Computed values

We ran LDA on Ag$_{2}$AsMn$_{2}$S$_{6}$ (C2/m) (FM) and found that its density of electronic states g(E) within roughly 0.4 eV on either side of the Fermi level is 0.568 states/eV per atom, its near-E$_{F}$ spin polarization is -40.81 % and its maximum spin magnetic moment on a single atom is 2.330 μB. We ran PBEsol on Ge$_{11}$Sn (C222) ((010)-plane biaxial strain: -1.5%) and found that its density of electronic states g(E) within roughly 0.4 eV on either side of the Fermi level is 0.049 states/eV per atom, its elastic strain energy is 4.108 meV/atom and its average in-plane stress (tensile positive) is -1.838 GPa. We ran HSE06 on V6NiP (P-3) and found that its density of electronic states g(E) within roughly 0.4 eV on either side of the Fermi level is 0.720 states/eV per atom. When ordered NbS0.5Se0.5Te (P3m1, no. 156) is calculated with LDA, the density of electronic states g(E) within roughly 0.4 eV on either side of the Fermi level is 0.781 states/eV per atom. We ran vdW-DF2 on CrPdPtRh (P4mm) and found that its density of electronic states g(E) within roughly 0.4 eV on either side of the Fermi level is 1.003 states/eV per atom and its maximum spin magnetic moment on a single atom is 1.903 μB. We ran PBEsol on Ag$_{2}$CuNi$_{5}$Ru$_{4}$ (Cm) (Cm ordered phase, 33% dissimilar pairs) and found that its density of electronic states g(E) within roughly 0.4 eV on either side of the Fermi level is 1.531 states/eV per atom, its near-E$_{F}$ spin polarization is -1.77 %, its maximum spin magnetic moment on a single atom is 0.249 μB and its configurational energy relative to the ordered Cm structure containing 44% unlike pairs is 1.180 meV/atom. We ran r2SCAN-L on AgAuSn$_{4}$ (C2/m) (remark: doubtful) and found that its density of electronic states g(E) within roughly 0.4 eV on either side of the Fermi level is 0.403 states/eV per atom. We ran BEEF-vdW on Al$_{6}$ScY$_{2}$Zn$_{6}$ (Fmmm) (uniaxial [001] strain of -2.4%) and found that its density of electronic states g(E) within roughly 0.4 eV on either side of the Fermi level is 0.283 states/eV per atom.